Relaxed structures from a DFT study of these cases:
- C on Ga's site with added H near the interface of Al2O3 on cation-terminated In0.5Ga0.5As(001)
- C on Ga's site near the interface of Al2O3 on cation-terminated In0.5Ga0.5As(001)

They can include metastable forms and reference structures, such as a clean host or a free molecule. Learned potentials proposed many of the starting structures, and made any amorphous part.

A periodic cell (Al58As48CGa27H3In28O98), relaxed in r2SCAN:
263
Lattice="11.849 0 0 0 11.7451 0 0.4268 0.5867 31.418" pbc="T T T"
In 6.536 5.631 0.027
In 0.462 0.122 0.059
Ga 9.102 3.142 0.101
O 7.886 10.604 0.126
Ga 2.664 3.318 0.248
In 11.436 6.607 0.272
In 6.139 0.068 0.453
Ga 2.914 9.182 0.862
Ga 8.983 9.284 0.85
As 4.39 4.747 1.523
As 7.649 1.823 1.657
As 10.26 4.719 1.665
As 1.682 1.674 1.83
As 1.554 7.476 1.828
As 7.542 7.477 1.752
As 10.553 10.789 1.893
As 4.431 10.64 2.009
In 0.05 3.224 3.129
In 5.928 3.275 3.092
Ga 9.018 0.38 3.226
Ga 3.11 6.092 3.193
Ga 8.889 6.082 3.253
In 6.006 8.972 3.29
In 0.089 9.118 3.323
Ga 3.011 0.354 3.401
As 1.692 4.644 4.634
As 7.636 10.559 4.628
As 4.464 1.802 4.73
As 10.303 1.852 4.721
As 7.527 4.638 4.707
As 4.339 7.602 4.739
As 10.304 7.577 4.684
As 1.693 10.551 4.802
In 0.099 6.124 6.129
Ga 8.963 9.094 6.127
In 6.032 0.247 6.157
In 11.875 0.308 6.16
Ga 3.032 3.222 6.16
Ga 8.924 3.24 6.21
In 5.981 6.149 6.182
Ga 3.034 9.085 6.245
As 1.64 1.763 7.617
As 4.38 4.677 7.637
As 10.325 4.708 7.647
As 7.583 7.671 7.61
As 10.318 10.535 7.629
As 7.607 1.714 7.665
As 1.652 7.598 7.658
As 4.411 10.561 7.672
Ga 8.974 0.236 9.129
Ga 2.979 0.283 9.083
In 5.988 3.208 9.092
In 11.886 3.192 9.127
Ga 3.025 6.131 9.101
Ga 8.972 6.235 9.072
In 11.894 9.063 9.124
In 6.005 9.095 9.154
As 4.344 1.748 10.513
As 7.605 4.753 10.473
As 10.305 1.711 10.617
As 1.629 4.701 10.566
As 4.399 7.573 10.575
As 7.607 10.549 10.638
As 1.612 10.556 10.593
As 10.318 7.637 10.663
In 6.004 0.39 11.995
Ga 3.015 3.23 11.972
Ga 8.857 3.248 11.96
In 6.038 6.127 12.047
Ga 3.003 9.044 11.981
In 11.905 6.109 12.118
In 11.867 0.238 12.152
Ga 8.925 9.082 12.167
As 4.471 10.465 13.341
As 7.549 1.869 13.407
As 1.721 1.741 13.468
As 10.341 4.538 13.537
As 4.4 4.657 13.461
As 1.663 7.622 13.549
As 7.671 7.486 13.606
As 10.331 10.476 13.788
H 8.855 0.601 14.538
Ga 3.122 11.915 14.736
In 5.973 3.19 14.927
Ga 3.094 6.131 14.891
In 6.136 9.169 14.894
In 11.852 2.967 15.037
Ga 9.045 5.949 15.085
In 11.855 8.865 15.169
C 9.375 11.608 15.168
As 1.685 10.605 16.216
As 7.852 10.776 16.207
As 4.56 1.403 16.302
As 1.83 4.508 16.308
As 10.38 1.116 16.437
As 4.552 7.583 16.377
As 7.655 4.438 16.539
As 10.41 7.289 16.735
Ga 2.911 8.982 17.508
Ga 8.86 9.047 17.549
Ga 3.115 2.812 17.616
Ga 8.905 2.56 17.83
In 6.459 6.407 17.767
In 0.64 5.984 18.053
In 0.606 12.038 18.122
O 1.535 7.864 18.162
In 6.056 0.416 18.308
O 7.371 8.18 18.34
O 1.611 2.111 18.566
H 9.94 3.324 18.709
O 7.847 1.423 18.92
O 4.359 3.314 18.925
O 2.737 9.966 19.116
O 8.745 10.149 19.155
O 3.416 6.019 19.505
O 4.278 0.7 19.606
O 5.711 10.276 19.587
O 0.736 4.681 19.728
Al 1.2 8.661 19.684
Al 7.205 9.309 19.717
Al 4.622 4.828 19.76
O 6.112 5.829 19.777
O 11.416 9.336 19.791
Al 1.168 2.992 20.039
O 11.701 11.76 20.017
Al 10.192 10.685 20.136
Al 3.982 10.769 20.115
Al 4.384 2.249 20.576
O 12.002 7.145 20.558
Al 8.046 1.483 20.739
O 11.502 2.537 20.803
O 6.302 2.199 20.869
Al 3.187 6.812 20.999
O 2.388 8.33 20.973
O 9.611 0.533 21.111
O 2.619 2.966 21.06
Al 0.533 5.595 21.213
O 7.224 8.24 21.167
Al 6.254 6.719 21.343
O 8.604 3.129 21.442
O 4.795 4.029 21.357
Al 11.006 8.428 21.385
O 9.613 9.65 21.49
Al 11.459 0.889 21.652
O 3.239 10.649 21.81
Al 10.334 3.332 21.909
Al 6.743 3.697 21.875
O 7.374 11.923 21.9
O 2.189 5.67 21.978
O 4.624 6.937 21.997
O 4.333 1.242 22.179
O 11.002 4.974 22.159
O 6.987 5.443 22.333
O 1.288 0.954 22.393
Al 3.11 4.091 22.429
O 9.906 7.432 22.445
Al 8.493 8.598 22.5
O 0.389 9.138 22.501
Al 2.216 9.275 22.466
Al 6.019 1.095 22.594
Al 9.017 11.484 22.794
Al 2.911 12.131 22.825
O 10.895 11.494 23.066
O 11.041 2.361 23.227
O 6.569 2.705 23.328
Al 10.323 6.058 23.453
O 1.639 3.772 23.598
O 2.921 8.119 23.642
O 4.199 4.763 23.688
O 8.547 9.985 23.696
Al 1.085 2.088 23.793
Al 3.838 6.571 23.805
O 7.619 7.694 23.816
Al 11.863 10.279 23.831
O 8.861 1.182 23.924
Al 7.337 5.984 24.016
O 1.844 10.362 24.083
O 9.008 5.182 24.208
O 6.196 0.472 24.362
O 2.832 1.32 24.359
O 11.788 6.384 24.414
Al 7.36 1.789 24.586
Al 1.214 5.124 24.723
O 5.297 6.806 24.757
Al 10.341 1.677 24.869
Al 8.185 8.943 25.105
Al 2.437 8.999 25.104
O 12.12 1.458 25.219
Al 5.08 4.689 25.24
O 6.848 4.798 25.227
O 2.663 5.95 25.249
O 11.052 9.566 25.223
O 6.367 9.546 25.395
O 9.491 7.572 25.543
Al 8.578 4.144 25.695
Al 11.431 7.785 25.696
O 10.268 3.358 25.765
Al 6.098 11.234 25.84
Al 3.727 1.486 25.883
Al 5.415 8.16 25.908
O 4.667 3.049 25.957
O 7.857 2.527 26.055
O 1.271 8.324 26.209
O 3.753 8.769 26.232
O 9.771 0.499 26.252
O 1.059 4.315 26.301
O 4.595 11.815 26.529
O 8.611 9.702 26.697
Al 10.305 10.511 26.691
Al 0.765 1.056 26.831
O 4.563 5.372 26.912
Al 2.648 5.114 27.017
O 11.166 6.576 27.038
Al 9.401 6.658 27.049
O 2.419 1.503 27.116
Al 11.442 3.67 27.08
O 6.596 7.476 27.089
O 12.12 11.181 27.054
O 8.758 5.041 27.243
O 6.969 12.055 27.193
Al 8.484 1.275 27.35
Al 2.622 8.104 27.605
Al 4.887 3.671 27.73
O 11.571 2.073 27.858
O 1.94 6.459 27.979
Al 7.648 8.838 28.038
Al 5.624 6.336 28.138
O 3.131 3.818 28.203
O 10.84 9.455 28.204
Al 5.436 12.108 28.348
Al 12.128 6.211 28.442
O 4.186 7.564 28.417
O 6.073 9.713 28.445
O 4.937 2.096 28.459
O 8.84 2.664 28.526
O 6.301 4.615 28.47
O 8.885 7.464 28.464
Al 12.226 10.425 28.616
Al 8.046 4.219 28.714
O 11.767 4.5 28.678
O 1.974 9.532 28.69
Al 3.102 1.962 28.754
O 9.251 12.046 28.802
O 3.73 11.908 29.14
Al 10.562 1.426 29.215
Al 5.209 8.571 29.44
Al 10.009 8.479 29.458
O 8.454 9.503 29.52
O 11.451 7.189 29.675
O 11.757 11.782 29.714
O 6.203 7.118 29.753
Al 3.038 10.483 29.764
Al 8.091 11.163 29.783
O 6.536 12.035 29.824
O 1.734 2.139 29.91
Al 0.649 3.542 30.017
O 8.344 4.75 30.429
O 10.901 2.684 30.564
O 4.19 9.389 30.589
H 4.13 3.258 30.693
O 1.495 4.659 31.065
O 10.467 8.815 31.181
O 2.144 10.79 31.245

A periodic cell (Al58As48CGa27H3In28O98), relaxed in r2SCAN:
263
Lattice="11.849 0 0 0 11.7451 0 0.4268 0.5867 31.418" pbc="T T T"
In 6.535 5.637 0.027
In 0.461 0.132 0.058
Ga 9.104 3.149 0.105
O 7.892 10.619 0.125
Ga 2.665 3.325 0.243
In 11.447 6.612 0.278
In 6.147 0.079 0.456
Ga 8.985 9.294 0.846
Ga 2.912 9.192 0.863
As 4.393 4.752 1.52
As 7.662 1.827 1.665
As 10.267 4.724 1.667
As 7.545 7.485 1.745
As 1.687 1.68 1.826
As 1.559 7.484 1.836
As 10.557 10.797 1.888
As 4.437 10.645 2.008
In 0.059 3.228 3.129
In 5.935 3.281 3.084
Ga 9.037 0.384 3.235
Ga 3.12 6.097 3.195
Ga 8.894 6.092 3.246
In 6.009 8.974 3.289
In 0.088 9.131 3.32
Ga 3.019 0.362 3.396
As 1.704 4.643 4.635
As 7.652 10.551 4.624
As 4.475 1.809 4.721
As 10.327 1.854 4.734
As 7.537 4.642 4.696
As 4.349 7.601 4.744
As 10.308 7.584 4.679
As 1.697 10.56 4.794
In 6.054 0.255 6.132
In 0.108 6.132 6.115
Ga 8.969 9.086 6.135
In 11.91 0.32 6.183
Ga 3.052 3.226 6.162
Ga 8.938 3.253 6.2
In 5.99 6.137 6.183
Ga 3.03 9.089 6.233
As 7.602 1.742 7.643
As 1.695 1.769 7.646
As 10.34 4.717 7.639
As 7.596 7.636 7.622
As 10.322 10.546 7.618
As 4.432 10.565 7.628
As 4.392 4.674 7.654
As 1.66 7.593 7.65
Ga 3.076 0.291 9.095
Ga 8.978 0.276 9.088
In 5.997 3.205 9.116
In 11.93 3.233 9.113
Ga 3.029 6.13 9.111
Ga 8.986 6.203 9.103
In 5.965 9.056 9.106
In 11.884 9.054 9.102
As 7.606 4.723 10.537
As 1.699 10.511 10.5
As 7.58 10.539 10.519
As 4.428 1.737 10.612
As 10.346 1.728 10.558
As 1.659 4.712 10.601
As 4.399 7.558 10.592
As 10.318 7.633 10.661
Ga 3.025 3.22 12.029
Ga 8.955 3.249 11.976
Ga 2.985 9.018 11.997
In 11.986 11.962 11.977
In 6.041 0.226 12.053
In 11.912 6.127 12.142
In 6.051 6.155 12.092
Ga 8.857 9.109 12.061
As 4.396 10.443 13.399
As 7.735 1.691 13.485
As 1.624 1.785 13.466
As 4.465 4.616 13.506
As 10.16 10.739 13.478
H 10.155 1.458 13.603
As 10.366 4.562 13.57
As 7.604 7.62 13.625
As 1.578 7.707 13.6
C 9.455 0.833 14.162
Ga 3.067 12.003 14.714
Ga 3.067 6.138 14.899
Ga 9.005 6.035 15.01
In 6.042 3.128 15.07
In 11.623 9.135 15.1
In 5.98 9.173 15.063
In 11.774 2.936 15.209
As 10.041 1.018 16.081
As 1.594 10.67 16.201
As 7.564 10.867 16.238
As 4.515 1.393 16.316
As 1.82 4.498 16.284
As 7.703 4.525 16.547
As 4.438 7.537 16.456
As 10.314 7.431 16.66
Ga 2.804 9.015 17.513
Ga 8.686 9.166 17.504
Ga 3.137 2.852 17.612
Ga 8.9 2.503 17.709
In 6.435 6.43 17.79
In 0.534 5.982 17.917
O 1.459 7.876 18.208
In 6.126 11.996 18.232
O 7.372 8.149 18.428
In 1.265 11.761 18.535
O 1.686 2.087 18.605
H 10.036 3.154 18.561
O 7.843 1.447 18.889
O 4.375 3.349 18.922
O 2.798 10.203 19.038
O 8.713 10.177 19.177
O 3.432 6.054 19.506
O 4.351 0.711 19.594
O 0.713 4.723 19.682
O 5.703 10.202 19.731
Al 4.622 4.852 19.772
O 6.121 5.83 19.801
Al 0.969 8.431 19.767
Al 7.212 9.293 19.784
O 11.315 9.309 19.836
Al 1.171 3.029 20.016
Al 10.168 10.717 20.139
O 11.76 11.726 20.075
Al 4.067 10.801 20.168
Al 4.424 2.269 20.55
Al 8.053 1.508 20.696
O 11.899 7.137 20.657
O 11.521 2.559 20.802
O 6.318 2.23 20.878
O 2.343 8.376 20.896
O 2.618 2.997 21.048
Al 3.178 6.855 20.987
O 9.637 0.563 21.082
Al 0.514 5.572 21.212
O 7.225 8.23 21.231
O 8.612 3.151 21.433
O 4.794 4.046 21.363
Al 6.242 6.723 21.36
Al 10.913 8.474 21.47
O 9.55 9.719 21.545
Al 11.472 0.908 21.666
O 3.237 10.663 21.816
Al 10.334 3.336 21.903
Al 6.761 3.717 21.881
O 7.395 11.949 21.884
O 2.174 5.697 21.952
O 4.606 6.97 21.997
O 4.346 1.25 22.161
O 10.98 4.983 22.168
O 1.302 0.973 22.399
Al 3.112 4.114 22.412
O 6.978 5.462 22.362
Al 2.187 9.301 22.437
O 9.854 7.465 22.504
O 0.362 9.161 22.51
Al 6.038 1.122 22.576
Al 8.438 8.627 22.565
Al 9.018 11.482 22.782
Al 2.925 12.155 22.828
O 10.894 11.516 23.077
O 11.049 2.368 23.219
O 6.578 2.727 23.333
Al 10.308 6.066 23.465
O 1.633 3.799 23.588
O 2.886 8.128 23.608
O 4.186 4.785 23.686
O 8.522 10.016 23.745
Al 1.093 2.11 23.794
Al 3.824 6.591 23.802
O 8.867 1.194 23.914
O 7.591 7.717 23.881
Al 11.86 10.308 23.852
Al 7.322 6.003 24.045
O 1.837 10.377 24.079
O 8.995 5.202 24.229
O 6.199 0.487 24.352
O 2.841 1.346 24.358
O 11.776 6.399 24.417
Al 7.369 1.798 24.58
Al 1.207 5.144 24.723
O 5.278 6.821 24.762
Al 10.344 1.683 24.861
Al 2.424 9.003 25.086
Al 8.173 8.964 25.15
O 12.124 1.472 25.216
Al 5.067 4.708 25.239
O 6.835 4.813 25.25
O 2.652 5.975 25.248
O 11.044 9.585 25.232
O 6.357 9.568 25.423
O 9.489 7.594 25.571
Al 8.572 4.153 25.703
Al 11.419 7.801 25.706
O 10.267 3.368 25.761
Al 6.093 11.26 25.836
Al 3.725 1.506 25.886
Al 5.409 8.175 25.915
O 4.656 3.07 25.96
O 7.856 2.535 26.055
O 9.77 0.512 26.248
O 1.263 8.337 26.203
O 3.741 8.78 26.213
O 1.058 4.327 26.298
O 4.593 11.837 26.53
O 8.609 9.72 26.731
Al 10.301 10.527 26.704
Al 0.762 1.07 26.832
O 4.554 5.388 26.915
Al 2.644 5.129 27.018
O 11.166 6.582 27.045
O 2.416 1.516 27.119
Al 11.439 3.683 27.077
Al 9.401 6.665 27.065
O 6.599 7.489 27.092
O 12.114 11.197 27.059
O 6.964 12.07 27.195
Al 8.483 1.284 27.347
O 8.76 5.047 27.253
Al 2.618 8.121 27.594
Al 4.882 3.687 27.731
O 11.567 2.087 27.858
O 1.941 6.476 27.979
Al 5.623 6.349 28.136
Al 7.65 8.844 28.062
O 3.125 3.832 28.206
O 10.845 9.461 28.211
Al 12.131 6.221 28.446
O 4.188 7.588 28.403
Al 5.438 12.129 28.35
O 4.934 2.113 28.46
O 8.837 2.668 28.53
O 6.299 4.627 28.469
O 8.886 7.468 28.483
O 6.085 9.723 28.471
Al 12.227 10.438 28.619
Al 8.042 4.224 28.719
O 11.769 4.51 28.677
O 1.976 9.548 28.685
Al 3.1 1.976 28.756
O 9.253 12.049 28.795
O 3.734 11.92 29.142
Al 10.557 1.437 29.213
Al 5.205 8.579 29.445
Al 10.018 8.485 29.469
O 8.463 9.509 29.541
O 11.455 7.194 29.682
O 11.754 11.795 29.714
O 6.193 7.122 29.756
Al 3.039 10.495 29.763
Al 8.09 11.171 29.782
O 6.541 12.054 29.826
O 1.734 2.149 29.912
Al 0.648 3.552 30.016
O 8.34 4.753 30.434
O 10.9 2.694 30.563
O 4.183 9.395 30.592
H 4.131 3.269 30.687
O 1.495 4.669 31.065
O 10.48 8.823 31.19
O 2.143 10.8 31.245

A periodic cell (Al58As48CGa27H3In28O98), relaxed in r2SCAN:
263
Lattice="11.849 0 0 0 11.7451 0 0.4268 0.5867 31.418" pbc="T T T"
In 6.535 5.64 0.025
In 0.469 0.12 0.064
Ga 9.104 3.146 0.101
O 7.887 10.605 0.13
Ga 2.67 3.323 0.25
In 11.434 6.619 0.275
In 6.142 0.074 0.453
Ga 2.921 9.185 0.862
Ga 8.986 9.289 0.857
As 4.389 4.76 1.524
As 7.649 1.832 1.657
As 10.261 4.728 1.665
As 1.683 1.683 1.833
As 1.553 7.487 1.832
As 7.54 7.486 1.754
As 10.554 10.799 1.896
As 4.431 10.652 2.009
In 0.054 3.239 3.13
In 5.93 3.29 3.092
Ga 9.019 0.395 3.227
Ga 3.111 6.107 3.197
Ga 8.891 6.095 3.254
In 6.009 8.988 3.292
In 0.093 9.133 3.328
Ga 3.014 0.368 3.404
As 1.69 4.664 4.639
As 7.635 10.579 4.632
As 4.464 1.821 4.732
As 10.302 1.872 4.721
As 7.525 4.656 4.709
As 4.338 7.623 4.74
As 10.302 7.596 4.686
As 1.693 10.571 4.806
In 0.099 6.149 6.135
Ga 8.965 9.117 6.129
In 6.033 0.271 6.162
In 11.875 0.332 6.16
Ga 3.033 3.245 6.164
Ga 8.925 3.262 6.212
In 5.981 6.172 6.183
Ga 3.036 9.108 6.248
As 1.637 1.789 7.619
As 4.378 4.705 7.639
As 7.58 7.697 7.611
As 10.316 10.563 7.629
As 7.605 1.743 7.669
As 10.32 4.735 7.651
As 1.651 7.628 7.661
As 4.409 10.588 7.677
Ga 2.975 0.312 9.088
Ga 8.974 0.267 9.131
In 5.989 3.24 9.095
In 11.887 3.223 9.129
Ga 3.025 6.162 9.104
Ga 8.966 6.265 9.077
In 11.898 9.101 9.127
In 6.005 9.123 9.158
As 4.339 1.784 10.512
As 7.595 4.791 10.484
As 10.302 1.746 10.619
As 1.627 4.736 10.567
As 4.396 7.607 10.579
As 1.606 10.596 10.606
As 7.606 10.582 10.639
As 10.318 7.673 10.658
In 6.001 0.426 11.99
Ga 3.014 3.267 11.973
Ga 8.856 3.284 11.963
Ga 2.998 9.076 11.985
In 11.902 6.149 12.115
In 6.023 6.16 12.065
In 11.863 0.289 12.168
Ga 8.93 9.117 12.165
As 4.459 10.511 13.337
As 7.539 1.909 13.404
As 1.712 1.802 13.481
As 10.338 4.583 13.536
As 4.376 4.694 13.48
As 7.68 7.521 13.601
As 1.66 7.652 13.553
As 10.332 10.513 13.796
H 8.839 0.632 14.522
Ga 3.12 11.974 14.733
In 5.964 3.225 14.927
Ga 3.046 6.14 14.923
In 6.139 9.209 14.863
In 11.883 3.077 15.061
Ga 9.055 5.993 15.095
In 11.866 8.903 15.176
C 9.363 11.65 15.162
As 1.687 10.658 16.214
As 7.838 10.807 16.197
As 4.544 1.458 16.304
As 4.582 7.597 16.336
As 10.354 1.202 16.396
As 1.759 4.632 16.439
As 7.655 4.47 16.535
As 10.422 7.333 16.743
Ga 2.973 9.023 17.425
Ga 8.857 9.066 17.514
Ga 3.089 2.872 17.614
Ga 8.897 2.612 17.843
In 6.46 6.427 17.77
In 0.513 0.38 18.052
O 1.581 7.97 18.14
In 6.081 0.434 18.272
In 0.585 6.13 18.283
O 7.381 8.196 18.327
O 1.619 2.1 18.568
H 9.948 3.362 18.714
O 7.86 1.444 18.918
O 4.349 3.328 18.927
O 2.836 10.007 19.092
O 8.788 10.149 19.125
O 3.382 6.017 19.501
O 4.325 0.714 19.595
Al 1.378 8.94 19.581
O 5.764 10.294 19.6
Al 7.247 9.31 19.717
O 0.763 4.611 19.77
Al 4.603 4.84 19.763
O 6.089 5.843 19.77
O 11.529 9.326 19.803
O 11.71 11.749 19.983
Al 1.181 2.938 20.063
Al 10.231 10.64 20.128
Al 4.06 10.798 20.13
O 11.872 6.972 20.478
Al 4.401 2.252 20.571
Al 8.052 1.47 20.737
O 11.502 2.496 20.817
O 6.31 2.202 20.875
O 2.317 8.321 20.947
Al 3.141 6.811 20.991
O 9.614 0.49 21.108
O 2.634 2.927 21.08
Al 0.511 5.513 21.249
O 7.232 8.226 21.159
Al 6.24 6.722 21.34
Al 11.054 8.339 21.329
O 4.792 4.028 21.354
O 9.649 9.546 21.416
O 8.612 3.104 21.456
Al 11.464 0.847 21.643
O 3.244 10.623 21.795
Al 10.336 3.285 21.931
Al 6.746 3.692 21.882
O 7.38 11.924 21.908
O 2.175 5.66 21.994
O 4.597 6.934 21.974
O 4.344 1.209 22.17
O 11.003 4.909 22.22
O 6.973 5.441 22.332
O 1.291 0.922 22.389
Al 3.111 4.075 22.431
O 9.932 7.386 22.45
Al 8.535 8.557 22.476
O 0.383 9.061 22.51
Al 2.202 9.254 22.462
Al 6.025 1.09 22.601
Al 9.016 11.493 22.802
Al 2.917 12.108 22.819
O 10.897 11.446 23.036
O 11.047 2.316 23.242
O 6.57 2.7 23.336
Al 10.32 6.027 23.475
O 1.643 3.745 23.6
O 2.921 8.101 23.628
O 4.203 4.748 23.685
O 8.579 9.963 23.656
Al 1.085 2.057 23.793
Al 3.84 6.556 23.793
O 7.634 7.685 23.804
Al 11.846 10.225 23.812
O 8.869 1.171 23.94
Al 7.318 5.982 24.022
O 1.833 10.335 24.062
O 8.99 5.168 24.221
O 6.204 0.465 24.367
O 2.837 1.291 24.356
O 11.79 6.359 24.43
Al 7.364 1.783 24.594
Al 1.219 5.103 24.724
O 5.309 6.804 24.731
Al 10.347 1.674 24.892
Al 8.199 8.935 25.082
Al 2.436 8.979 25.092
O 12.125 1.448 25.23
Al 5.073 4.665 25.24
O 6.837 4.788 25.234
O 2.667 5.935 25.244
O 11.051 9.55 25.227
O 6.379 9.54 25.378
O 9.496 7.558 25.54
Al 8.57 4.141 25.703
Al 11.433 7.766 25.697
O 10.269 3.355 25.775
Al 6.106 11.224 25.844
Al 3.727 1.467 25.883
Al 5.422 8.155 25.888
O 4.662 3.032 25.959
O 7.859 2.521 26.062
O 1.275 8.311 26.205
O 3.757 8.755 26.217
O 9.775 0.494 26.264
O 1.065 4.301 26.305
O 4.601 11.801 26.531
O 8.614 9.696 26.68
Al 10.31 10.502 26.69
Al 0.769 1.046 26.841
O 4.562 5.363 26.905
Al 2.649 5.105 27.019
O 11.164 6.569 27.047
O 2.423 1.492 27.12
Al 11.447 3.664 27.087
Al 9.399 6.653 27.05
O 6.592 7.472 27.08
O 12.123 11.171 27.058
O 8.752 5.04 27.248
O 6.974 12.047 27.197
Al 8.486 1.273 27.361
Al 2.624 8.096 27.598
Al 4.888 3.662 27.733
O 11.574 2.067 27.865
O 1.94 6.452 27.979
Al 7.645 8.84 28.025
Al 5.622 6.334 28.131
O 3.135 3.81 28.207
O 10.836 9.453 28.207
Al 5.438 12.096 28.349
Al 12.129 6.208 28.449
O 4.185 7.559 28.413
O 6.066 9.713 28.43
O 4.941 2.087 28.46
O 8.831 2.664 28.532
O 6.296 4.613 28.473
O 8.88 7.466 28.459
Al 12.226 10.416 28.62
Al 8.041 4.219 28.719
O 11.771 4.495 28.682
O 1.975 9.523 28.688
Al 3.106 1.954 28.757
O 9.254 12.048 28.814
O 3.731 11.9 29.14
Al 10.572 1.417 29.225
Al 5.209 8.57 29.432
Al 10.002 8.477 29.458
O 8.445 9.503 29.512
O 6.205 7.119 29.746
O 11.447 7.187 29.678
O 11.763 11.775 29.718
Al 3.037 10.476 29.762
Al 8.092 11.162 29.788
O 6.535 12.026 29.827
O 1.739 2.134 29.913
Al 0.654 3.539 30.021
O 8.343 4.756 30.431
O 10.905 2.682 30.568
O 4.193 9.386 30.588
H 4.138 3.261 30.699
O 1.5 4.659 31.065
O 10.462 8.821 31.179
O 2.146 10.786 31.245
